Simulation summary

| crystal | space group | system | theory | remark | result |
|---|---|---|---|---|---|
| MgHg3S4 | P-43m | Al on Mg's site, in the growth that favours it most | r2SCAN+rVV10 with HSE06 band edges | further charges may be stable | formation energy (EF = Eg/2) -0.63 eV |
| titanium(IV) oxysulfate (TiO(SO₄)) | Pnma, no. 62 | (001) surface plane, outermost layer O, subsurface Ti | r2SCAN | - | surface energy γ 1.07 J/m2 |
| Ba2PtO3 | Immm | (001) surface, ending in O over Ba | r2SCAN | - | mean in-plane tensile surface stress 2.2 N/m |
| YAl₃N₄ | Cm, no. 8 | - | r2SCAN | - | E_f -1.44 eV per atom |
| rhombohedral lanthanum aluminum oxide | - | migration of the Na interstitial, +1 charge state | HSE06 | this method missed its lab check | three-dimensional diffusion barrier 1.10 eV |
| hexagonal Rb3Sb | P63/mmc | interstitial H | HSE06 | - | (1+/0) charge transition level above the VBM 0.63 eV; (1+/0) charge transition level below the CBM 0.02 eV |
| BeTe | F-43m | (100) surface, ending in half a plane of Be over Te | r2SCAN | - | surface energy γ 0.76 J/m2 |
| CdZnSe2 | Pmn21 | (100) surface, ending in CdZnSe2 over CdZnSe2, from the bulk band edges | HSE06 | - | ionization potential 6.11 eV |